Simulation summary

Pa2Ru3Os3B4 (P6/mmm), (10-11) surface
functional: r2SCAN
surface energy: 2.5 J m-2

W3Tc (Fm-3m), (211) surface
functional: r2SCAN
surface energy: 3.4 J m-2

Ge₂Ru₂Y (I4/mmm), (001) surface plane
functional: r2SCAN
surface energy: 1.3 J m-2

BiClO (R3̄m), (101̄4) surface plane
functional: r2SCAN+rVV10
surface energy: 0.2 J m-2

C14 YOs2 (P63/mmc), (0001) surface
functional: r2SCAN
surface energy: 2.2 J m-2

ThNiSi (I41md), (110) surface, no spin
functional: r2SCAN
surface energy: 1.6 J m-2

Heusler ScNi2Sn (Fm-3m), (111) surface, no spin
functional: r2SCAN
surface energy: 1.6 J m-2

CuGe₂P₃ (Cc), (133̄) surface plane
functional: r2SCAN
surface energy: 0.9 J m-2

B₂CCeOs₂ (I4/mmm), (001) surface plane
functional: r2SCAN
surface energy: 1.8 J m-2

C15 Ru₂Th, (100) surface plane
functional: r2SCAN
surface energy: 1.7 J m-2

B₂MoTi (Amm2), (111) surface plane
functional: r2SCAN
surface energy: 3.2 J m-2

B₂Ru₃U (P6/mmm), (112̄0) surface plane
functional: r2SCAN
surface energy: 2.4 J m-2